First-principles data

formula & theory & result \\
\hline
Se for Si in plane 3 (site 1, with 2 Ge and 2 Si as neighbours) at a contact of amorphous Ti0.50(Si,Ge)0.50 on Si0.5Ge0.5, wide sample 4 & r²SCAN (VASP, relaxed) & bulk-to-site segregation energy -0.899 eV; shift in the Schottky barrier for electrons -0.0745 eV; added volume ΔV from the dopant 5.69 Å³ \\
B hopping along Si²⁺-N(for O)-Si⁴⁺ at a Si(001)/SiO2 interface, model B (across 29: Si-O-Si 160°) & PET-MAD (a learned potential) & energy after the jump minus energy before 0.358 eV; diffusion barrier 1.28 eV \\
a Σ7 twist (111) grain boundary in Cu with its roomy atom taken out & DFT-r2SCAN & average segregation energy per defect -0.514 eV; grain boundary energy 0.682 J m-2; GB expansion e$_{GB}$ 0.298 angstrom; area-specific resistance 0.1634 fΩ m² \\
aluminum dopant occupying germanium site 4, surrounded by 2 Ti, 3 Ge and 1 Si, in the film of an a-Ti$_{0.33}$(Si,Ge)0.67-on-Si$_{0.5}$Ge$_{0.5}$ contact (sample 4) & HSE06+SOC & bulk-to-site segregation energy -1.33 eV; shift in the Schottky barrier for electrons 0.0115 eV \\
P for Si in plane 1 (site 6, with 4 Ti and 3 Si as neighbours) at a contact of amorphous Ti0.50Si0.50 on Si, wide sample 4 & PET-MAD (a learned potential, unrelaxed) & bulk-to-site segregation energy -0.431 eV \\
O hopping along NH(for O)-Si⁴⁺-CH2(for O) in amorphous SiO2, model A (around 116: Si-O-Si 154° and 141°) & r²SCAN (VASP, relaxed, arrangements: 3) & energy after the jump minus energy before -1.82 eV; diffusion barrier 2.62 eV \\
interfacial H diffusion step along O-Si⁴⁺-O in thick Si(001)/SiO$_{2}$ with interface roughness (model A, site 1, θ(Si-O-Si) = 118° and 170°, strain -1.5%) & PET-MAD (a learned potential) & formation energy referenced to the atom in crystalline Si -0.202 eV; diffusion barrier 1.11 eV \\
In-doped a-Mo$_{0.33}$Si$_{0.67}$/Si contact (sample 2, dopant on Si site 4 in plane 2, with 4 Si neighbors) & DFT-r2SCAN & added volume ΔV from the dopant 11.2 Å³; energy left over after taking out the dopant atom -0.00051 eV; residual volume change after dopant removal (absolute value) 2.4 Å³ \\
Σ27(115) grain boundary in Rh with S at interstitial site 1 and substitutional Cl at the loose site & PET-MAD (a learned potential) & average segregation energy per defect -1.64 eV; grain boundary energy -1.53 J m-2; GB expansion e$_{GB}$ 1.88 angstrom \\
Sb migrating along the Si⁰–Si³⁺–O path at the Si(111)/SiO$_{2}$ interface (model A, entry 13, Si–Si distance 2.34 Å, Si–O–Si angle 133°) under -7.0% strain & PET-MAD (a learned potential) & formation energy referenced to the atom in crystalline Si 3.68 eV; energy after the jump minus energy before 1.47 eV \\
oxidative addition of the ClH$_{2}$Si–Cl bond to GeCl$_{2}$ & OrbMol (a learned potential, on PBE0 structures) & dissociation energy of the complex back to reactants 22.97 kJ/mol; reaction energy ΔE -29.19 kJ/mol \\
Mo Σ9(221) grain boundary & r²SCAN (CP2K, on a learned potential's structure) & area-specific resistance 0.7724 fΩ m² \\
Ga-doped a-Zr$_{0.50}$Si$_{0.50}$/Si contact (sample 1, dopant on Si site 1 in plane 4, with 4 Si neighbors) & r²SCAN (VASP, relaxed, k points: 6) & bulk-to-site segregation energy -0.14 eV; shift in the Schottky barrier for electrons 0.557 eV; added volume ΔV from the dopant 0.218 Å³ \\
Σ3(112) Mo GB with C inserted in cavity 1 & r²SCAN (our DFT code, on a learned potential's structure) & area-specific resistance 1.045 fΩ m² \\
Σ3(112) Mo GB with N inserted in cavity 1 & DFT-r2SCAN & average segregation energy per defect -1.68 eV; grain boundary energy -1.56 J m-2; GB expansion e$_{GB}$ 0.513 angstrom; area-specific resistance 1.063 fΩ m² \\
Tl hopping along O-Si⁴⁺-O at a Si(001)/SiO2 interface, model A (around 30: Si-O-Si 161° and 154°) at +6.5% strain & PET-MAD (a learned potential) & energy after the jump minus energy before -3.90 eV; diffusion barrier 0.233 eV \\
(20$\bar{2}$1) grain boundary in ruthenium doped substitutionally with sulfur at the site of large local atomic volume & PET-MAD (a learned potential) & average segregation energy per defect -0.108 eV; GB expansion e$_{GB}$ 0.779 angstrom \\
Σ13(320) grain boundary in Mo, second form, with C in hole 1 and C in hole 2 and H in hole 3 & LDA (Quantum ESPRESSO, on a learned potential's structure) & average segregation energy per defect -1.73 eV; grain boundary energy -0.243 J m-2 \\
Σ9(114) boundary in tungsten with sulfur substituting for the host atom at the large-volume site & r²SCAN (our DFT code, on a learned potential's structure) & area-specific resistance 1.628 fΩ m² \\
a (10-11) grain boundary in Ru with its tight atom taken out & PET-MAD (a learned potential) & average segregation energy per defect -1.06 eV; grain boundary energy 1.85 J m-2; GB expansion e$_{GB}$ 0.396 angstrom \\
oxygen hop along Si⁰–Si²⁺–O, with Sn substituted for Si⁰ and CH$_{2}$ for the bridging O, in model A of the Si(001)/SiO$_{2}$ interface (entry 11, Si–Si distance of 2.33 Å and Si–O–Si bond angle of 138°) & PET-MAD (a learned potential) & energy after the jump minus energy before 0.703 eV; diffusion barrier 3.20 eV \\
O adsorbed on monolayer Al on Ag(111) under +3% strain & r²SCAN (VASP) & adsorption energy of oxygen at a coverage of 1/4 ML -4.38 eV; ΔE$_{ads}$(O, 1/4 → 1/2 ML) -5.14 eV; Δφ(θ = 1/4 ML) -0.20 eV; vertical vibrational frequency of oxygen at a coverage of 1/4 monolayer 403 cm-1 \\
In-doped a-Ti$_{0.33}$Si$_{0.67}$/Si contact (sample 3, dopant on Si site 4 in plane 2, with 4 Si neighbors) & r²SCAN (VASP, relaxed, force limit: 0.01, spin orbit: False) & bulk-to-site segregation energy -1.05 eV; shift in the Schottky barrier for electrons 0.310 eV; added volume ΔV from the dopant 4.15 Å³ \\
Σ27(115) cobalt grain boundary with boron replacing the host atom at the crowded site & LDA (VASP) & average segregation energy per defect -1.82 eV \\